Task: estimate the PET-OMat-S (machine-learned potential) result for Rb substituting for K (next to 4 K, 3 Mg and 4 Sn) in K4MgCdSn2 [P-6m2] (1 in 16).
Answer: substitution energy E_sub 0.14 eV

Task: estimate the r2SCAN result for Cd4SeTe2S [Pm].
Answer: formation enthalpy -0.63 eV per atom

Q: What does r2SCAN+D3(BJ) give for a (010) slab of Zn3Cd2S5 [Cm] (3.9 Å film)?
A: The ionization potential (IP) is 6.27 eV.

Q: What does r2SCAN give for Mn substituting for Fe in Sr2FeGa3 [P63/mmc] (1 in 6) (remark: not the ground state; doubtful)?
A: The substitution energy E_sub is -0.71 eV.